Computed values

(101)-oriented alpha-cristobalite SiO2 with 4.9 Q3 Si-OH surface sites per nm², band of the Si-O stretch of OH bonded to Si (mixed with the motion of the slab's own bonds; 3 modes per cell) at the reacting site after the step Hf-O-H* + ZnEt2 → Hf-O-ZnEt* + C2H6 (earlier: HfCl4 binds at O-H and loses Cl as HCl, then H2O replaces the grafted group's Cl with OH, releasing HCl (three times)), cell area 1.6 nm² | DFT (PBEsol) (remark: not checked against measurements; another conformer than in r2SCAN+rVV10; the product may have lower forms; rough, from few k-points) | in-plane IR intensity per cell (x + y) 280 km/mol